Simulation summary

Calculations on substitutional As on the Se site (As_Se) (site 2 of 2) in 3R-gallium selenide (1 in 14) with PBE+D3(BJ) yield a substitution energy of 1.4 eV.
With revPBE, we obtain for Ga substituting for Si (site 2 of 4) in SiO2 (P1) (1 in 8) (remark: doubtful: it includes the strain energy of another functional's geometry) a substitution energy of 5.6 eV.
Calculations on substitutional Ge on the Sb site (Ge_Sb) in Mn₂Na₂AsSb (No. 99) (1 in 4) with DFT-LDA (remark: not the ground state; doubtful: it includes the strain energy of another functional's geometry) yield a substitution energy of 0.1 eV.
Calculations on Zn substituting for Co in CoWP (Pnma) (1 in 8) with DFT (PBE) yield a substitution energy of 2.7 eV.
Calculations on substitutional Al on the Mg site (Al_Mg) (site 3 of 3) in Mg₅CdTe₆ (No. 5) (1 in 15) with DFT-LDA yield a substitution energy of 1.3 eV.
With MACE-MPA-0 (machine-learned potential), we obtain for substitutional Te on the Br site (Te_Br) in rock-salt sodium bromide (No. 225) (1 in 16) a substitution energy of 2.9 eV.
Calculations on substitutional Ga on the Al site (Ga_Al) (site 3 of 4) in Al₄P₃As (No. 160) (1 in 16) with DFT (PBE) yield a substitution energy of 0.4 eV.
With PET-OMat-S (machine-learned potential), we obtain for Ag substituting for Cu in BaCu2As2 (I4/mmm) (1 in 10) a substitution energy of 0.3 eV.
Calculations on Ga substituting for Si (next to 3 Ge and 1 Si) in GeSi2 (P3m1) (1 in 16) with DFT-LDA yield a substitution energy of 0.4 eV.
Calculations on Cd substituting for In in InAlO3 (R32) (1 in 8) with DFT (PBE) (remark: doubtful: it includes the strain energy of another functional's geometry) yield a substitution energy of 2.3 eV.
Calculations on substitutional Si on the Al site (Si_Al) (site 7 of 7) in Al₄W (No. 1) (1 in 24) with vdW-DF-cx (remark: doubtful: it includes the strain energy of another functional's geometry) yield a substitution energy of -0.1 eV.
Calculations on substitutional H on the O site (H_O) (site 1 of 2) in ZnMg₂O₃ (No. 71) (1 in 15) with SevenNet-0+D3(BJ) (machine-learned potential) yield a substitution energy of 5.1 eV.
With DFT (PBE), we obtain for Hf substituting for Ta in B2TaNbO8 (I-4m2) (1 in 4) (remark: doubtful) a substitution energy of 0.2 eV.
Calculations on substitutional Mg on the Li site (Mg_Li) in AgLi₃ (No. 194) (1 in 18) with PET-OMAD-S (machine-learned potential) yield a substitution energy of -0.1 eV.
With r²SCAN+D3(BJ), we obtain for substitutional P on the S site (P_S) (next to 1 Nb and 2 W) in MoWNb₂S₈ (No. 25) (1 in 16) a substitution energy of 2.1 eV.
Calculations on substitutional Sb on the Te site (Sb_Te) in cadmium telluride (No. 44) (under +1% of biaxial strain in the (110) plane, 1 in 16) with DFT (PBE) yield a substitution energy of 1.5 eV.
With DFT (r2SCAN), we obtain for substitutional Cl on the Se site (Cl_Se) in Zn₂TeSe (No. 115) (1 in 8) (remark: doubtful) a substitution energy of 1.4 eV.
Calculations on substitutional As on the Se site (As_Se) (next to 3 Mo) in MoW₃S₄Se₄ (No. 187) (1 in 12) with rev-vdW-DF2 (remark: doubtful: it includes the strain energy of another functional's geometry) yield a substitution energy of 1.5 eV.
With PET-OMat-S (machine-learned potential), we obtain for substitutional Si on the Al site (Si_Al) (4-fold site) in Al₂CTe (No. 160) (1 in 32) a substitution energy of 0.7 eV.
Calculations on substitutional Ag on the Au site (Ag_Au) in Li₃Au (No. 225) (1 in 8) with DFT (r2SCAN) (remark: doubtful: it includes the strain energy of another functional's geometry) yield a substitution energy of 1.1 eV.
With MACE-MPA-0 (machine-learned potential), we obtain for substitutional Zn on the Ga site (Zn_Ga) (site 1 of 2) in Al₃Ga₂As₄Sb (No. 8) (1 in 6) a substitution energy of 0.3 eV.
Calculations on substitutional Al on the Ge site (Al_Ge) in TiGeSi (No. 22) (1 in 12) with DFT (PBE) yield a substitution energy of 0.0 eV.
Calculations on substitutional W on the Nb site (W_Nb) in Ru₄NbTaTi₂ (No. 166) (1 in 4) with vdW-DF-cx (remark: doubtful: it includes the strain energy of another functional's geometry) yield a substitution energy of 1.1 eV.
With MACE-MPA-0 (machine-learned potential), we obtain for O substituting for N (next to 4 Y) in Y2CN3Br (Cmmm) (1 in 12) a substitution energy of -3.8 eV.
With PET-MAD-S 1.6+D3(BJ) (machine-learned potential), we obtain for substitutional As on the S site (As_S) in Cu₂H₂OS (No. 6) (under +0.8% of biaxial strain in the (001) plane (on the ordered crystal's own axes), 1 in 4) (remark: doubtful: it relaxed to a cell whose proportions differ from the given one's by over 8%) a substitution energy of 1.0 eV.
Calculations on substitutional Fe on the Ni site (Fe_Ni) (site 1 of 2) in Ni₃CoSi₈ (No. 47) (1 in 6) with DFT (PBE) yield a substitution energy of -0.3 eV.
With PET-OMat-S (machine-learned potential), we obtain for Fe substituting for Co in AlCo (P-6m2) (1 in 18) a substitution energy of 0.3 eV.
With DFT (PBE), we obtain for Pb substituting for Ti in Ti2SeS (Imm2) (1 in 16) a substitution energy of 4.7 eV.
Calculations on substitutional C on the H site (C_H) in fluorite-type niobium dihydride (1 in 16) with DFT (r2SCAN) yield a substitution energy of 1.7 eV.
With DFT (PBE), we obtain for substitutional Hg on the Al site (Hg_Al) (next to 1 As and 3 Sb) in Al₃Sb₂As (No. 156) (1 in 12) a substitution energy of 1.2 eV.
Calculations on substitutional Hg on the Al site (Hg_Al) in AlScCl₆ (No. 148) (1 in 4) with PET-OMat-S (machine-learned potential) yield a substitution energy of 4.6 eV.
With PBEsol+D3(BJ), we obtain for substitutional Sn on the In site (Sn_In) (site 2 of 2) in AlGa₃In₂N₆ (No. 8) (1 in 6) (remark: doubtful: it includes the strain energy of another functional's geometry) a substitution energy of 0.8 eV.